Computed values

C substituting for Si close to the interface of SiO₂ with the polar 4H-SiC surfaces, 1.4 Å into the 4H-SiC from interface 2, the C face, (000-1), of 4H-SiC against SiO2 by TASK (remark: one site in one model; a metastable level in HSE06; includes a wider rearrangement of the stack; the same calculation in HSE06 missed its lab check) -> trap energy ET − EV for the +2/+1 transition, with EV of 4H-SiC 0.85 eV
C_i near the Al₂O₃/4H-SiC(0001) interface, 0.7 Å into the amorphous Al2O3 from interface 1, the Si face, (0001), of 4H-SiC against Al2O3, bonded to 1 C + 3 Si at charge +2, bonded to 4 Si at charge -2 by HISS (remark: one site in one model; a metastable level in HSE06; includes a wider rearrangement of the stack; its depth differs with its charge; the same calculation in HSE06 missed its lab check) -> trap energy ET − EV for the +2/+1 transition, with EV of 4H-SiC 3.13 eV